First-principles data

DFT-PBEsol predicts that ScLaCdO4 in I4mm has a formation energy from the elements of -2.28 eV/atom.

When Mn5Si3 (P63/mcm) is measured, the formation enthalpy is -200.9 kJ/mol (298 K). AM05 predicts that hexagonal Mn5Si3 (remark: doubtful: it includes the strain energy of another functional's geometry) has a formation energy from the elements of -0.40 eV/atom.

WC predicts that Al3Y2Sc3N8 in Cm (remark: doubtful: it includes the strain energy of another functional's geometry) has a formation energy from the elements of -1.57 eV/atom.

DFT-PBEsol gives Ge3CO8 in C2 a formation energy from the elements of -1.48 eV/atom.

DFT (LDA) predicts that Zr2LaKO6 in P4/mmm (remark: doubtful: it includes the strain energy of another functional's geometry) has a formation energy from the elements of -3.56 eV/atom.

PET-MAD-S 1.6 (machine-learned potential) gives Bi2Sn2Li3 in C2/m a formation energy from the elements of -0.20 eV/atom.

DFT-PBE gives Sn3As4 in Fd-3m a formation energy from the elements of 0.13 eV/atom.

DFT-PBEsol gives Tl2Ge2Br3I3 in Cm a formation energy from the elements of -0.67 eV/atom.

MACE-MPA-0 (machine-learned potential) gives Ir6Fe3GeSi2 in P-3m1 a formation energy from the elements of -0.14 eV/atom.

As measured, TaN (hexagonal) has a formation enthalpy of -251 kJ/mol (298 K). vdW-DF predicts that delta-tantalum nitride (remark: doubtful: it includes the strain energy of another functional's geometry) has a formation energy from the elements of -0.97 eV/atom.

PBE+U predicts that Sn4Cu4LaGd in P4mm has a formation energy from the elements of -0.41 eV/atom.

DFT-PBEsol predicts that In5BP6 in Cm has a formation energy from the elements of -0.13 eV/atom.

DFT-PBEsol predicts that WZrO5 in Pm has a formation energy from the elements of -2.67 eV/atom.

r²SCAN+rVV10 gives Hg2SSe in Amm2 (remark: doubtful: it includes the strain energy of another functional's geometry) a formation energy from the elements of -0.03 eV/atom.

PET-OMat-S (machine-learned potential) gives CdTiN2 in R-3m a formation energy from the elements of -0.57 eV/atom.

DFT-PBE predicts that PbSnCaCl6 in P312 (remark: doubtful: it includes the strain energy of another functional's geometry) has a formation energy from the elements of -1.54 eV/atom.

SevenNet-l3i5 (machine-learned potential) gives Ni3Co4Mn in P-4m2 a formation energy from the elements of 0.00 eV/atom.

DFT (LDA) predicts that Cd4S2SeTe in P4mm has a formation energy from the elements of -0.43 eV/atom.

DFT-PBE predicts that SnCr2V in Ama2 has a formation energy from the elements of 0.13 eV/atom.

DFT-PBEsol predicts that AlGa2ScO6 in Cm has a formation energy from the elements of -2.58 eV/atom.

PET-OMAD-S (machine-learned potential) predicts that Sc3Al2InN6 in P-1 (P-1 order with 36% unlike pairs) has a formation energy from the elements of -1.37 eV/atom.

MACE-MPA-0+D3(BJ) (machine-learned potential) predicts that Zn3Cd4BeO8 in Pm has a formation energy from the elements of -1.44 eV/atom.

r²SCAN+rVV10 gives VReS3Se in P3m1 (remark: doubtful: it includes the strain energy of another functional's geometry) a formation energy from the elements of -0.70 eV/atom.

SevenNet-0 (machine-learned potential) predicts that HfZrPb2O6 in Pmm2 has a formation energy from the elements of -2.53 eV/atom.